monoclinic Fe$_{6}$Ge$_{5}$ (C2/m, monoclinic), (0 2 1)-oriented surface, outermost layer 3 Ge, subsurface 2 Fe | r²SCAN | site-projected magnetic moment of the outermost Fe atoms: 2.79 μB
NbCu2KSe4 (Ama2), holmium on the copper site, site 4b at 0.25 0.39 0.25 | r²SCAN+rVV10 with HSE06 band edges | emission FWHM at room temperature for electron capture in charge state +2: 0.29 eV